Q: What does PBE0-D3(BJ)//ωB97X-D3(BJ) give for the gas-phase dissociation RhMeCl2 → RhMeCl + Cl (remark: not checked against measurements; a ground state's spin is unsure)?
A: The bond dissociation energy at 0 K is 3.04 eV.